According to r²SCAN + transition-state theory, amorphous InGaZnO4 containing an O_i defect (mean across sites) (remark: a learned potential made the glass; not checked against measurements; it may sooner change its charge at some sites; a lower hop is often missed) has a log10(rate/s⁻¹) of the lowest-barrier onward hop of the spare oxide ion, q = -2, T = 100 °C of 1.3, a log10(rate/s⁻¹) of the lowest-barrier onward hop of the spare oxide ion, q = -2, T = 250 °C of 4.7 and a log10(rate/s⁻¹) of the lowest-barrier onward hop of the spare oxide ion, q = -2, T = 400 °C of 6.6.